tetragonal MgNi2Al [No. 123], +1.5% strain applied along the [110] axis
functional: mBEEF
average DOS within approximately ±0.2 eV of the Fermi level: 0.523 states/eV per atom
⟨v_F⟩: 5.050 10⁵ m/s
strain energy: 1.834 meV atom⁻¹
uniaxial stress (+ tensile, − compressive): 3.144 GPa

tetragonal NbRh3In2 [No. 123]
functional: DFT (LDA)
average DOS within approximately ±0.2 eV of the Fermi level: 0.563 states/eV per atom

tetragonal TiAgAu [No. 107]
functional: AM05
average DOS within approximately ±0.2 eV of the Fermi level: 0.697 states/eV per atom
⟨v_F⟩: 1.787 10⁵ m/s
electron spin polarization in an energy window around E_F: 16.30 %
maximum spin magnetic moment on a single atom: 0.235 μB

LaScP [I4/mmm]
functional: DFT-r2SCAN
average DOS within approximately ±0.2 eV of the Fermi level: 1.174 states/eV per atom
Voigt–Reuss–Hill shear modulus: 35.01 GPa
VRH Young's modulus: 90.88 GPa
C11: 122.6 GPa
C12: 50.57 GPa
C13: 49.91 GPa